First-principles data

hybrid DFT (HSE06) gives the (100) surface of TbAgTe2 in P-421m (3.5 Å film) (remark: not the ground state) a theoretical band gap of 1.48 eV.